DFT results

crystal, space group, system, theory, remark, calculated energy band gap [eV], observed
RhVO4 (rhodium orthovanadate), P-1, -, HSE06 hybrid DFT, -, 0.99, -
Cu4RbCsF12, Pmn21, -, HSE06 hybrid DFT, -, 0.91, -
OsCsO4, I41/a, -, HSE06 hybrid DFT, -, 1.38, -
PdOsLu, P3m1, -, r2SCAN meta-GGA, -, 0.00, -
Ti5O7, C2/m, -, HSE06 hybrid DFT, -, 0.00, -
Sc2Te3 (scandium sesquitelluride), R-3c, -, HSE06 hybrid DFT, -, 0.99, -
CrMn2S3, C2/c, -, HSE06 hybrid DFT, -, 1.54, -
LiK7Si8, Pa-3, -, HSE06 hybrid DFT, -, 2.30, -
CuIn3Sb2Te2, P-4m2, -, HSE06 hybrid DFT, -, 0.56, -
Sr2HfS4, P21/c, -, HSE06 hybrid DFT, -, 2.42, -
ScRbS2, R-3m, -, HSE06 hybrid DFT, -, 2.77, -
Ca6Mg3SiSb2N2, P-3m1, -, r2SCAN+rVV10, -, 0.45, -
Cu3SF, Pbcm, -, HSE06+D3, -, 1.42, -
NbBa3O6, P1, -, HSE06 hybrid DFT, -, 2.39, -
Sn5Zn3Ir2, P-3, -, r2SCAN meta-GGA, -, 0.00, -
WIn4O5, I4, -, r2SCAN meta-GGA, -, 0.00, -
Ni11Sb, P4/nmm, -, r2SCAN meta-GGA, -, 0.00, -
AlNi2Si, Fm-3m, -, r2SCAN meta-GGA, -, 0.00, -
NiWP2, P21/m, without spin polarization, r2SCAN+rVV10, -, 0.00, -
ScBeON, P3m1, -, HSE06 hybrid DFT, -, 3.83, -
corundum-type chromic oxide, -, -, HSE06 hybrid DFT, -, 4.53, band gap 3.3 eV (crystalline)
HgSrSb2O7, Imma, -, HSE06 hybrid DFT, -, 1.81, -
Mo6NbMnS16, P-6m2, -, r2SCAN meta-GGA, -, 0.00, -
Cu2RhTi2Ge2Si2, P4/nmm, without spin polarization, r2SCAN meta-GGA, -, 0.00, -
Y11Sb5O28, Pm, -, HSE06 hybrid DFT, -, 3.47, -
Na5LiB6O12, C2, -, HSE06 hybrid DFT, -, 6.04, -
Y5AsP3, Cm, -, HSE06 hybrid DFT, -, 0.00, -
Nd2NI3, P-1, -, vdW-DF-cx, 4f levels left out, 2.49, -
Al2YN3, Cmc21, -, HSE06 hybrid DFT, -, 3.38, -
Na15CaIn4O9F11, R3m, -, HSE06 hybrid DFT, -, 1.82, -
Ba4Ti3V(BO3)8, R-3c, -, HSE06 hybrid DFT, -, 3.11, -
MoPNSe3, Pmma, -, r2SCAN+rVV10, -, 0.00, -